Computed values

Crystal & Case & Method & Wiberg bond order between tin and the coordinated carboxyl oxygen & Minimum tin–hydroxide Wiberg bond index & Maximum Sn–OH Wiberg bond index \\
\hline
[Sn(C₂H₃O₂)(OH)₅]²⁻ anion in water & octahedral, singlet, ligand bound by 1 carboxyl O; ligand, in any protonation state: acetate & ωB97M-V/SMD//B3LYP-D4 with no outer waters & 0.34 & 0.51 & 0.55 \\